Computed values

ωB97M-V//r2SCAN+rVV10 run on a-HfO2 with a surface OH coverage of 6.7 per nm², inhibitor layer of 1-hexyne (bound by BuCCH + OH* → C6H9* + H2O), surface cell area 1.19 nm² (remark: r2SCAN+rVV10 missed its lab check on layers' densities and losses; one patch of a glass that a learned potential made; the full layer is unfavourable at 200 °C and 100 Pa) finished: number of molecules per unit area at saturation (until sites run out or further molecules gain over 0.7 eV less than the first) = 5.0 molecules per nm²
ωB97M-V//r2SCAN+rVV10 run on a-Al2O3 with a surface OH coverage of 7.2 per nm², inhibitor layer of aniline (bound by aniline + OH* → C6H6N* + H2O), surface cell area 1.11 nm² (remark: r2SCAN+rVV10 missed its lab check on layers' densities and losses; one patch of a glass that a learned potential made; the full layer is unfavourable at 200 °C and 100 Pa; the slab has a lower form) finished: number of molecules per unit area at saturation (until sites run out or further molecules gain over 0.6 eV less than the first) = 4.5 molecules per nm²
r2SCAN+rVV10 run on clean (110) surface of molybdenum, inhibitor layer of methanesulfonic acid (bound by MeSO3H → CH3SO3* + ½ H2), surface cell area 1.54 nm² (remark: this method missed its lab check on layers' densities and losses) finished: number of molecules per unit area at saturation (until sites run out or further molecules gain over 2.0 eV less than the first) = 5.9 molecules per nm²
optB88-vdW//r2SCAN+rVV10 run on amorphous MoO3 with 4.1 OH/nm² (model of the native oxide on Mo), inhibitor layer of aniline (bound by aniline + OH* → C6H6N* + H2O), surface cell area 1.46 nm² (remark: r2SCAN+rVV10 missed its lab check on layers' densities and losses; one patch of a glass that a learned potential made; this layer may not form) finished: number of molecules per unit area at saturation (until sites run out or further molecules gain over 0.5 eV less than the first) = 2.7 molecules per nm²
RPBE//r2SCAN+rVV10 run on clean (0001) surface of ruthenium, inhibitor layer of CF3C2H4SH (bound by CF3C2H4SH → C3H4SF3* + ½ H2), surface cell area 1.57 nm² (remark: r2SCAN+rVV10 missed its lab check on layers' densities and losses) finished: number of molecules per unit area at saturation (until sites run out or further molecules gain over 2.0 eV less than the first) = 4.4 molecules per nm²
optB88-vdW//r2SCAN+rVV10 run on a-SiO2 with a surface OH coverage of 4.1 per nm², inhibitor layer of (dimethylamino)trimethylsilane (bound by SiMe3(NMe2) + H* → SiC3H9* + C2H7N), surface cell area 1.45 nm² (remark: r2SCAN+rVV10 missed its lab check on layers' densities and losses; one patch of a glass that a learned potential made; the slab has a lower form) finished: number of molecules per unit area at saturation (until sites run out or further molecules gain over 0.5 eV less than the first) = 2.8 molecules per nm²
optB88-vdW//r2SCAN+rVV10 run on bare TiN(100), inhibitor layer of pentanenitrile (bound by BuCN → C5H8N* + ½ H2), 1.78 nm² cell (remark: r2SCAN+rVV10 missed its lab check on layers' densities and losses) finished: number of molecules per unit area at saturation (until sites run out or further molecules gain over 0.5 eV less than the first) = 2.8 molecules per nm²
RPBE//r2SCAN+rVV10 run on clean (111) surface of copper, inhibitor layer of 1,3-diisopropylimidazol-2-ylidene (bound by IiPr → IiPr*), surface cell area 1.48 nm² (remark: r2SCAN+rVV10 missed its lab check on layers' densities and losses) finished: number of molecules per unit area at saturation (until sites run out or further molecules gain over 0.5 eV less than the first) = 1.3 molecules per nm²
HSE06-D3(BJ)//r2SCAN+rVV10 run on a-Ta2O5 with a surface OH coverage of 4.7 per nm², inhibitor layer of trimethoxy(propyl)silane (bound by Si(nPr)(OMe)3 + H* → SiC5H13O2* + CH4O), surface cell area 1.27 nm² (remark: r2SCAN+rVV10 missed its lab check on layers' densities and losses; one patch of a glass that a learned potential made; the slab has a lower form) finished: number of molecules per unit area at saturation (until sites run out or further molecules gain over 0.5 eV less than the first) = 1.6 molecules per nm²
rev-vdW-DF2//r2SCAN+rVV10 run on clean (110) surface of tungsten, inhibitor layer of 1,2,4-triazole (bound by triazole → C2H3N3*), surface cell area 1.48 nm² (remark: r2SCAN+rVV10 missed its lab check on layers' densities and losses; sensitive to the site) finished: number of molecules per unit area at saturation (until sites run out or further molecules gain over 2.5 eV less than the first) = 3.4 molecules per nm²
HSE06-D3(BJ)//r2SCAN+rVV10 run on Si(100)-2×1:H, with a single H on every dimer atom, inhibitor layer of aniline (bound by aniline → C6H6N* + H*, opening a bond of the surface), surface cell area 1.18 nm² (remark: r2SCAN+rVV10 missed its lab check on layers' densities and losses; this layer may not form) finished: number of molecules per unit area at saturation (until sites run out or further molecules gain over 0.5 eV less than the first) = 3.4 molecules per nm²
ωB97M-V//r2SCAN+rVV10 run on hydroxylated monoclinic ZrO2(-111) with 4.5 bridging OH nm⁻², inhibitor layer of butanethiol (bound by BuSH + OH* → C4H9S* + H2O), surface cell area 1.33 nm² (remark: r2SCAN+rVV10 missed its lab check on layers' densities and losses) finished: number of molecules per unit area at saturation (until sites run out or further molecules gain over 0.6 eV less than the first) = 3.8 molecules per nm²
ωB97M-V//r2SCAN+rVV10 run on NH2/NH-terminated amorphous Si3N4 (4.3 NH2/nm², 4.3 NH/nm²), inhibitor layer of pivalic acid (bound by tBuCOOH + NH2* → C5H9O2* + NH3), surface cell area 1.16 nm² (remark: r2SCAN+rVV10 missed its lab check on layers' densities and losses; one patch of a glass that a learned potential made; the slab has a lower form) finished: number of molecules per unit area at saturation (until sites run out or further molecules gain over 0.6 eV less than the first) = 3.4 molecules per nm²